Calculated properties

Q: What does HSE06 on r2SCAN geometries give for an O atom (bonded to 1 Ga and 2 Zn; 3.31 Å from the defect) at an O vacancy with one H 4.2 Å away (charge -1; as H on metal; the missing O was bonded to 1 Ga and 3 Zn; the metals nearest to the vacant site are Zn at 1.4 Å, Zn at 1.4 Å, Zn at 1.6 Å, Zn at 3.4 Å and Zn at 3.4 Å) in amorphous multicomponent oxide with In, Ga and Zn cations in a mole ratio of 1:3:6 (remark: such values missed their lab check; a learned potential made the glass; metals trap two of the electrons, and in HSE06 such forms are almost never as stable as charge +1)?
A: The quadrupole coupling C_Q of ¹⁷O is 5.52 MHz.

Q: What does HSE06 on r2SCAN geometries give for an O atom (neighbours Ga at 1.93 Å (which has 4 O), Ga at 1.95 Å (3 O), Zn at 2.01 Å (4 O), In at 2.55 Å (6 O); 3.16 Å from the defect) at interstitial H (charge -1; as H on metal; nearest metals Ga at 1.6 Å, Ga at 1.9 Å, Zn at 3.1 Å, In at 3.1 Å and Ga at 3.4 Å) in amorphous multicomponent oxide with In, Ga and Zn cations in a mole ratio of 2:1:2 (remark: such values missed their lab check; a learned potential made the glass; usually not the lowest form at this charge; includes a lasting rearrangement of the glass)?
A: The quadrupole coupling C_Q of ¹⁷O is 4.70 MHz and the field-gradient asymmetry η is 0.18.

Q: What does DFT (r2SCAN) give for an O atom (bonded to 1 In and 2 Ga; to 1 In, 2 Ga and 1 Zn without the defect; 2.90 Å from the defect) at an O vacancy holding two H (charge 0; as two H on metals; the missing O was bonded to 2 Ga and 1 Zn; nearest metals Ga at 1.8 Å, Ga at 2.4 Å, Zn at 2.6 Å, Ga at 3.0 Å and Ga at 3.6 Å) in amorphous multicomponent oxide with In, Ga and Zn cations in a mole ratio of 1:4:1 (remark: such values missed their lab check; a learned potential made the glass; includes a lasting rearrangement of the glass)?
A: The quadrupole coupling C_Q of ¹⁷O is -4.36 MHz and the field-gradient asymmetry η is 0.84.

Task: estimate the DFT (r2SCAN) result for an O atom (bonded to 2 In and 2 Ga at 2.00 to 2.22 Å) in amorphous InGaO_x (In/Ga = 1/2) (quenched structure 4, no defects) (remark: such values missed their lab check; a learned potential made the glass).
Answer: quadrupole coupling C_Q of ¹⁷O 1.70 MHz and field-gradient asymmetry η 0.53

Task: estimate the HSE06 on r2SCAN geometries result for an O atom (bonded to 1 Ga and 2 Zn; 3.28 Å from the defect) at an O vacancy holding one H (charge +1; as H on metal; the missing O was bonded to 3 Ga and 1 Zn; nearest metals Ga at 1.7 Å, Ga at 2.1 Å, Ga at 2.3 Å, Zn at 2.8 Å and Ga at 3.5 Å) in amorphous GaZnO_x (Ga/Zn = 5/1) (remark: such values missed their lab check; a learned potential made the glass).
Answer: quadrupole coupling C_Q of ¹⁷O 5.17 MHz

Q: What does HSE06 on r2SCAN geometries give for an O atom (bonded to 3 In and 1 Zn at 2.08 to 2.15 Å) in amorphous In-Zn oxide (In:Zn = 2:1) (defect-free, quenched sample 4) (remark: such values missed their lab check; a learned potential made the glass)?
A: The quadrupole coupling C_Q of ¹⁷O is 2.76 MHz.

Q: What does DFT (r2SCAN) give for an O atom (bonded to 1 Ga and 2 Zn; 2.64 Å from the defect) at an O vacancy holding one H (charge +1; as H on metal; the missing O was bonded to 2 Ga and 1 Zn; nearest metals Ga at 1.9 Å, Ga at 2.0 Å, Zn at 2.6 Å, Zn at 3.0 Å and Zn at 3.4 Å) in amorphous GaZnO_x (Ga/Zn = 1/5) (remark: such values missed their lab check; a learned potential made the glass)?
A: The quadrupole coupling C_Q of ¹⁷O is 5.36 MHz and the field-gradient asymmetry η is 0.85.

Q: What does DFT (r2SCAN) give for an O atom (bonded to 1 In and 2 Ga; 3.43 Å from the defect) at an O vacancy holding one H (charge -1; as H on metal; the missing O was bonded to 1 In and 2 Ga; nearest metals Ga at 1.7 Å, Ga at 2.1 Å, Ga at 2.5 Å, In at 3.2 Å and In at 3.4 Å) in amorphous multicomponent oxide with In, Ga and Zn cations in a mole ratio of 1:2:1 (remark: such values missed their lab check; a learned potential made the glass; metals trap two of the electrons, and in HSE06 such forms are almost never as stable as charge +1; includes a lasting rearrangement of the glass)?
A: The quadrupole coupling C_Q of ¹⁷O is 5.53 MHz and the field-gradient asymmetry η is 0.65.

Q: What does DFT (r2SCAN) give for an O atom (bonded to 2 In and 1 Ga; 3.97 Å from the defect) at an O vacancy (charge +2; the missing O was bonded to 2 In and 1 Ga; nearest metals In at 2.0 Å, Ga at 2.1 Å, In at 2.7 Å, Zn at 3.1 Å and Ga at 3.1 Å) in amorphous multicomponent oxide with In, Ga and Zn cations in a mole ratio of 4:1:1 (remark: such values missed their lab check; a learned potential made the glass)?
A: The quadrupole coupling C_Q of ¹⁷O is 4.55 MHz and the field-gradient asymmetry η is 0.63.

Q: What does DFT (r2SCAN) give for an O atom (bonded to 1 In and 2 Ga at 1.86 to 2.08 Å) in amorphous multicomponent oxide with In, Ga and Zn cations in a mole ratio of 3:1:1 (quenched structure 8, no defects) (remark: such values missed their lab check; a learned potential made the glass)?
A: The quadrupole coupling C_Q of ¹⁷O is 6.10 MHz and the field-gradient asymmetry η is 0.30.

Q: What does DFT (r2SCAN) give for an O atom (bonded to 2 In and 1 Ga at 1.88 to 2.15 Å) in amorphous InGaO_x (In/Ga = 1/5) (quenched structure 3, no defects) (remark: such values missed their lab check; a learned potential made the glass)?
A: The quadrupole coupling C_Q of ¹⁷O is 5.49 MHz and the field-gradient asymmetry η is 0.43.

Q: What does DFT (r2SCAN) give for an O atom (bonded to 1 In and 2 Ga at 1.83 to 2.13 Å) in amorphous InGaO_x (In/Ga = 1/1) (quenched structure 6, no defects) (remark: such values missed their lab check; a learned potential made the glass)?
A: The quadrupole coupling C_Q of ¹⁷O is 4.11 MHz and the field-gradient asymmetry η is 0.33.

Task: estimate the LAK on r2SCAN geometries result for an O atom (bonded to 2 Ga and 1 Zn; 2.90 Å from the defect) at an O vacancy holding one H (charge +1; as H on metal; the missing O was bonded to 3 Ga; nearest metals Ga at 1.6 Å, Ga at 2.2 Å, Ga at 2.7 Å, Zn at 3.2 Å and Ga at 3.5 Å) in amorphous GaZnO_x (Ga/Zn = 2/1) (remark: such values missed their lab check; a learned potential made the glass).
Answer: quadrupole coupling C_Q of ¹⁷O 4.04 MHz

Q: What does DFT (r2SCAN) give for an O atom (bonded to 1 In, 1 Ga and 1 Zn; 3.03 Å from the defect) at interstitial H (charge -1; as H on metal; nearest metals Ga at 1.7 Å, Ga at 1.9 Å, Ga at 2.8 Å, Ga at 2.9 Å and In at 3.3 Å) in amorphous multicomponent oxide with In, Ga and Zn cations in a mole ratio of 3:2:1 (remark: such values missed their lab check; a learned potential made the glass; usually not the lowest form at this charge)?
A: The quadrupole coupling C_Q of ¹⁷O is 5.39 MHz and the field-gradient asymmetry η is 0.72.

Task: estimate the LAK on r2SCAN geometries result for an O atom (bonded to 1 In and 2 Ga; 3.21 Å from the defect) at interstitial H (charge -1; as a hydroxyl; nearest metals Ga at 2.5 Å, In at 2.7 Å, Ga at 2.9 Å, In at 2.9 Å and Ga at 3.1 Å) in amorphous multicomponent oxide with In, Ga and Zn cations in a mole ratio of 2:3:1 (remark: such values missed their lab check; a learned potential made the glass; metals trap two of the electrons, and in HSE06 such forms are almost never as stable as charge +1).
Answer: quadrupole coupling C_Q of ¹⁷O 4.36 MHz

Q: What does DFT (r2SCAN) give for an O atom (bonded to 3 Ga and 1 Zn; 3.48 Å from the defect) at interstitial H (charge -1; as a hydroxyl; nearest metals Ga at 2.5 Å, Ga at 2.6 Å, Zn at 2.6 Å, Zn at 2.9 Å and Zn at 3.4 Å) in amorphous GaZnO_x (Ga/Zn = 1/1) (remark: such values missed their lab check; a learned potential made the glass; metals trap two of the electrons; includes a lasting rearrangement of the glass; the sign means little, as η is near 1)?
A: The quadrupole coupling C_Q of ¹⁷O is -3.46 MHz and the field-gradient asymmetry η is 0.93.